Simulation summary

Crystal; Space group; System; Theory; avg. NN distance r_NN [angstrom]
lanthanum orthoferrite; R-3c, no. 167; up-down-up-down spin configuration; DFT-PBEsol; 2.035